Relaxed structures from a DFT study of CH3 adsorbed on Ni-terminated δ-Ni2Si(100) (axes b < a < c) precovered with 5.7 CO per nm²

They can include metastable forms and reference structures, such as a clean host or a free molecule. Learned potentials proposed many of the starting structures, and made any amorphous part.

A slab (C7H3Ni48O6Si24), relaxed in rev-vdW-DF2 with the first 32 atoms held:
88
Lattice="10.2355 0 0 -0.551 10.2207 0 0 0 22.5" pbc="T T F"
Ni 0.311 1.679 6
Ni 7.85 4.234 6
Ni 5.154 6.789 6
Ni 2.457 9.344 6
Ni 4.737 0.949 6.646
Ni 2.041 3.504 6.646
Ni 9.58 6.059 6.646
Ni 6.883 8.614 6.646
Si 9.008 0.055 6.872
Si 6.311 2.61 6.872
Si 3.615 5.165 6.872
Si 0.918 7.72 6.872
Si 2.542 1.332 7.232
Si -0.155 3.887 7.232
Si 7.384 6.443 7.232
Si 4.687 8.998 7.232
Ni 8.507 2.226 7.459
Ni 5.81 4.782 7.459
Ni 3.114 7.337 7.459
Ni 0.417 9.892 7.459
Ni 6.777 0.401 8.104
Ni 4.081 2.956 8.104
Ni 1.384 5.511 8.104
Ni 8.923 8.067 8.104
Ni 0.762 2.154 8.508
Ni 8.3 4.709 8.508
Ni 5.604 7.264 8.508
Ni 2.907 9.819 8.508
Ni 9.268 0.329 9.154
Ni 6.571 2.884 9.154
Ni 3.874 5.439 9.154
Ni 1.178 7.994 9.154
Si 5.007 1.208 9.328
Si 2.303 3.783 9.297
Si 9.844 6.336 9.297
Si 7.128 8.898 9.328
Si 6.054 5.043 9.727
Si 0.665 10.15 9.727
Si 8.735 2.468 9.794
Si 3.332 7.567 9.797
Ni 2.805 1.603 9.891
Ni 0.077 4.132 9.898
Ni 7.641 6.72 9.891
Ni 4.892 9.214 9.986
Ni 7.179 0.825 10.549
Ni 1.796 5.947 10.592
Ni 4.575 3.452 10.66
Ni 9.392 8.587 10.66
Ni 5.19 6.75 11.029
Ni 2.416 9.379 11.029
Ni 0.356 1.614 11.063
Ni 7.783 4.275 11.063
Ni 1.999 3.456 11.501
Ni 9.533 6.015 11.501
Ni 4.72 0.895 11.554
Ni 6.83 8.594 11.555
Si 6.247 2.563 12.146
Si 3.53 5.069 12.122
Si 0.827 7.631 12.122
Si 8.413 10.209 12.146
Si 2.526 1.278 12.166
Ni 8.492 2.211 12.196
Si -0.188 3.853 12.205
Si 7.33 6.424 12.167
Ni 3.069 7.29 12.251
Si 4.69 9.001 12.387
Ni 5.775 4.785 12.619
Ni 0.421 9.858 12.619
Ni 6.81 0.436 12.941
Ni 3.99 2.87 12.994
Ni 1.32 5.444 12.96
Ni 8.842 7.971 12.994
H 3.233 7.464 14.121
C 4.008 8.282 14.06
C 5.96 5.012 14.362
C 0.637 10.058 14.362
H 4.879 7.884 14.602
H 3.564 9.13 14.602
C 6.792 0.414 14.704
C 3.777 2.667 14.739
C 1.252 5.375 14.726
C 8.655 7.746 14.739
O 6.064 5.16 15.499
O 0.779 10.172 15.499
O 6.788 0.407 15.855
O 3.632 2.518 15.871
O 1.211 5.333 15.875
O 8.518 7.592 15.871

A slab (C7H3Ni48O6Si24), relaxed in rev-vdW-DF2 with the first 32 atoms held:
88
Lattice="10.2355 0 0 -0.551 10.2207 0 0 0 22.5" pbc="T T F"
Ni 0.311 1.679 6
Ni 7.85 4.234 6
Ni 5.154 6.789 6
Ni 2.457 9.344 6
Ni 4.737 0.949 6.646
Ni 2.041 3.504 6.646
Ni 9.58 6.059 6.646
Ni 6.883 8.614 6.646
Si 9.008 0.055 6.872
Si 6.311 2.61 6.872
Si 3.615 5.165 6.872
Si 0.918 7.72 6.872
Si 2.542 1.332 7.232
Si -0.155 3.887 7.232
Si 7.384 6.443 7.232
Si 4.687 8.998 7.232
Ni 8.507 2.226 7.459
Ni 5.81 4.782 7.459
Ni 3.114 7.337 7.459
Ni 0.417 9.892 7.459
Ni 6.777 0.401 8.104
Ni 4.081 2.956 8.104
Ni 1.384 5.511 8.104
Ni 8.923 8.067 8.104
Ni 0.762 2.154 8.508
Ni 8.3 4.709 8.508
Ni 5.604 7.264 8.508
Ni 2.907 9.819 8.508
Ni 9.268 0.329 9.154
Ni 6.571 2.884 9.154
Ni 3.874 5.439 9.154
Ni 1.178 7.994 9.154
Si 5.007 1.208 9.328
Si 2.303 3.783 9.296
Si 9.844 6.336 9.296
Si 7.128 8.898 9.328
Si 6.055 5.043 9.726
Si 0.665 10.15 9.726
Si 8.736 2.468 9.795
Si 3.333 7.568 9.796
Ni 2.805 1.604 9.891
Ni 0.078 4.133 9.898
Ni 7.641 6.72 9.891
Ni 4.893 9.214 9.985
Ni 7.179 0.825 10.55
Ni 1.797 5.947 10.592
Ni 4.575 3.453 10.661
Ni 9.392 8.588 10.661
Ni 5.192 6.751 11.028
Ni 2.417 9.381 11.028
Ni 0.357 1.614 11.064
Ni 7.783 4.276 11.064
Ni 2 3.457 11.501
Ni 9.535 6.016 11.501
Ni 4.721 0.897 11.554
Ni 6.832 8.595 11.554
Si 6.248 2.564 12.148
Si 3.531 5.071 12.12
Si 0.829 7.632 12.119
Si 8.414 10.21 12.148
Si 2.527 1.279 12.167
Ni 8.493 2.212 12.197
Si -0.187 3.854 12.205
Si 7.332 6.425 12.167
Ni 3.072 7.292 12.249
Si 4.691 9.002 12.385
Ni 5.776 4.786 12.619
Ni 0.424 9.858 12.619
Ni 6.81 0.436 12.941
Ni 3.991 2.872 12.994
Ni 1.322 5.446 12.96
Ni 8.843 7.972 12.994
H 3.237 7.468 14.127
C 4.012 8.285 14.061
C 5.943 5.031 14.361
C 0.659 10.037 14.361
H 4.887 7.891 14.599
H 3.572 9.138 14.599
C 6.794 0.422 14.704
C 3.775 2.671 14.739
C 1.248 5.37 14.725
C 8.651 7.749 14.739
O 6.028 5.195 15.498
O 0.819 10.13 15.498
O 6.791 0.422 15.855
O 3.627 2.522 15.871
O 1.198 5.319 15.874
O 8.507 7.598 15.871

A slab (C7H3Ni48O6Si24), relaxed in rev-vdW-DF2 with the first 32 atoms held:
88
Lattice="10.2355 0 0 -0.551 10.2207 0 0 0 22.5" pbc="T T F"
Ni 0.311 1.679 6
Ni 7.85 4.234 6
Ni 5.154 6.789 6
Ni 2.457 9.344 6
Ni 4.737 0.949 6.646
Ni 2.041 3.504 6.646
Ni 9.58 6.059 6.646
Ni 6.883 8.614 6.646
Si 9.008 0.055 6.872
Si 6.311 2.61 6.872
Si 3.615 5.165 6.872
Si 0.918 7.72 6.872
Si 2.542 1.332 7.232
Si -0.155 3.887 7.232
Si 7.384 6.443 7.232
Si 4.687 8.998 7.232
Ni 8.507 2.226 7.459
Ni 5.81 4.782 7.459
Ni 3.114 7.337 7.459
Ni 0.417 9.892 7.459
Ni 6.777 0.401 8.104
Ni 4.081 2.956 8.104
Ni 1.384 5.511 8.104
Ni 8.923 8.067 8.104
Ni 0.762 2.154 8.508
Ni 8.3 4.709 8.508
Ni 5.604 7.264 8.508
Ni 2.907 9.819 8.508
Ni 9.268 0.329 9.154
Ni 6.571 2.884 9.154
Ni 3.874 5.439 9.154
Ni 1.178 7.994 9.154
Si 4.987 1.231 9.331
Si 2.312 3.768 9.326
Si 9.845 6.336 9.293
Si 7.143 8.893 9.303
Si 6.052 5.047 9.736
Si 3.351 7.582 9.742
Si 8.732 2.467 9.794
Si 0.65 10.132 9.793
Ni 0.101 4.149 9.893
Ni 7.625 6.698 9.887
Ni 4.916 9.245 9.888
Ni 2.783 1.582 9.974
Ni 7.158 0.817 10.563
Ni 9.326 8.509 10.582
Ni 4.586 3.473 10.656
Ni 1.866 6.004 10.658
Ni 0.366 1.724 11.018
Ni 2.495 9.312 11.025
Ni 7.796 4.253 11.061
Ni 5.095 6.742 11.065
Ni 2.036 3.472 11.549
Ni 9.547 5.998 11.495
Ni 6.811 8.558 11.508
Ni 4.682 0.931 11.556
Si 3.558 5.113 12.139
Si 0.832 7.624 12.111
Ni 8.487 2.17 12.211
Si 6.26 2.547 12.157
Si -0.185 3.827 12.187
Si 7.358 6.417 12.168
Si 4.647 8.993 12.185
Ni 0.354 9.835 12.236
Si 8.347 10.168 12.153
Si 2.525 1.315 12.363
Ni 5.819 4.799 12.606
Ni 3.086 7.338 12.583
Ni 6.729 0.362 12.962
Ni 4.068 2.952 12.99
Ni 1.301 5.428 12.994
Ni 8.86 7.982 12.952
C 1.837 0.608 14.041
H 0.517 10.005 14.099
C 6.026 5.084 14.34
C 3.284 7.549 14.325
H 2.706 0.218 14.593
H 1.376 1.456 14.567
C 6.674 0.298 14.728
C 3.926 2.824 14.746
C 1.095 5.208 14.738
C 8.773 7.876 14.714
O 6.152 5.28 15.468
O 3.41 7.687 15.462
O 6.634 0.261 15.877
O 3.841 2.75 15.891
O 0.954 5.044 15.868
O 8.714 7.804 15.861
